Formula; Case; Theory; Remark; ¹⁷O QCC (C_Q) [MHz]
amorphous InGaZnO4; "O atom (bonded to 1 In and 2 Zn; 3.40 Å from the defect) at an O vacancy (charge 0; the missing O was bonded to 2 In and 1 Zn; nearest metals Zn at 1.7 Å, In at 1.8 Å, In at 2.2 Å, Zn at 2.7 Å and Zn at 3.1 Å)"; HSE06 on r2SCAN geometries; "such values missed their lab check; a learned potential made the glass"; 4.85